1. Pb2CdO2Cl2(20-3) surface (C2/m), terminated by Cl over Pb, Cd and O, from the bulk band edges: DFT-HSE06 ionization potential (IP) 6.64 eV
2. Ca3GeSe4 (Pmm2), vacancy-mediated Ca self-diffusion, ion charge: 2, path: the easiest that leads in all three directions: r²SCAN+rVV10 on a learned potential's paths energy barrier to migration in three dimensions using only the diffusing ion's own sites 3.57 eV
3. SrCaTe2(10-14) surface (R-3m), terminated by SrCaTe2 over SrCaTe2: r²SCAN+rVV10 out-of-plane displacement of outer tellurium atoms (positive away from the slab centre) 0.07 angstrom, out-of-plane displacement of outer calcium atoms (positive away from the slab centre) -0.15 angstrom, out-of-plane displacement of outer strontium atoms (positive away from the slab centre) -0.05 angstrom
4. tilasite (CaMg(AsO4)F), As monovacancy (V_As), at the chemical potential limit most favorable to the defect: r²SCAN with HSE06 band edges E_form at the VBM (q = +3) 0.61 eV, E_form at the VBM (q = +2) 1.05 eV, E_form at the VBM (q = +1) 3.23 eV, E_form at the VBM (q = 0) 6.22 eV, E_form at the VBM (q = -1) 9.82 eV, E_form at the VBM (q = -2) 13.86 eV
5. Sn(SO3)2 (P21/c), Er on Sn's site, in the growth that favours it most: r²SCAN with HSE06 band edges (remark: further charges may be stable) energy of defect formation with the Fermi level at the gap centre 1.48 eV
6. RbPt2S3 (R-3m): r²SCAN with HSE06 band edges p-type doping limit above the VBM -0.09 eV, n-type doping limit below the CBM 0.04 eV
7. Ba2Sn(100) surface (Pnma), terminated by Ba over Ba and 2 Sn, from the bulk band edges: DFT-r2SCAN ionization potential (IP) 1.93 eV
8. zinc blende boron nitride, C–S complex (C_N–S_N): PBE0 (0/+) charge transition level above the VBM 0.93 eV